Calculated properties

Within r²SCAN, cubic GaSb (F-43m, No. 216) ([100] tensile test under a steady hydrostatic tensile preload of 2 GPa, otherwise free to deform, stress and strain zeroed after preloading) is found to have a deformation enthalpy at 30% elongation of 410.0 meV per atom, a deformation enthalpy at 32.5% elongation of 461.4 meV per atom and a deformation enthalpy at 35% elongation of 510.3 meV per atom.

Within r²SCAN, cubic Ru (Fm-3m, No. 225) ([111] tensile test under a steady hydrostatic tensile preload of 2 GPa, otherwise free to deform, stress and strain zeroed after preloading) (remark: past the first instability in r2SCAN) is found to have a deformation enthalpy at 5% elongation of 56.3 meV per atom, a deformation enthalpy at 7.5% elongation of 119.3 meV per atom, a deformation enthalpy at 10% elongation of 198.7 meV per atom, a deformation enthalpy at 12.5% elongation of 289.7 meV per atom, a deformation enthalpy at 15% elongation of 387.8 meV per atom and a deformation enthalpy at 17.5% elongation of 489.3 meV per atom.

Within r²SCAN, cubic NZr (Fm-3m, No. 225) (relaxed [111] tensile loading at a fixed hydrostatic pressure of 4 GPa, with the pressurized crystal as the stress and strain reference) is found to have a deformation enthalpy at 15% elongation of 264.0 meV per atom, a deformation enthalpy at 17.5% elongation of 355.7 meV per atom and a deformation enthalpy at 20% elongation of 459.3 meV per atom.

Within r²SCAN, cubic NNb (Fm-3m, No. 225) (relaxed [111] tensile loading at a fixed hydrostatic pressure of 4 GPa, with the pressurized crystal as the stress and strain reference) (remark: in r2SCAN the structure is unstable, or nearly so, even before it's strained) is found to have a deformation enthalpy at 30% elongation of 553.4 meV per atom, a deformation enthalpy at 32.5% elongation of 661.4 meV per atom, a deformation enthalpy at 35% elongation of 778.0 meV per atom, a deformation enthalpy at 37.5% elongation of 902.5 meV per atom, a deformation enthalpy at 40% elongation of 1033.8 meV per atom and a deformation enthalpy at 42.5% elongation of 1170.6 meV per atom.